Simulation summary

crystal & symmetry & case & functional & remark & result & lab value \\
\hline
tin(IV) oxide (SnO$_{2}$) & P6$_{3}$mc, no. 186 & two-dimensional structure, number of layers: 2 & r2SCAN+D3(BJ) & doubtful & electron affinity 5.74 eV & SnO2 (P42/mnm): electron affinity = 4.8 eV \\
ordered Cd$_{0.5}$Zn$_{0.5}$O & Pmc2$_{1}$, no. 26 & - & DFT (PBE) & doubtful: the gap is so narrow that the bands may be crossed or inverted & theoretical smallest direct gap 0.076 eV & - \\
ordered Si$_{0.625}$Ge$_{0.375}$ & P-43m, no. 215 & - & PET-OMAD-S (machine-learned potential) & - & volume 20.9 Å³ per atom & - \\
ordered Ge$_{0.625}$Si$_{0.375}$ & Cm, no. 8 & neutral interstitial Ge, cell size N$_{atoms}$ = 32 & hybrid DFT (HSE06) & - & theoretical gap between filled and empty levels 0.161 eV & - \\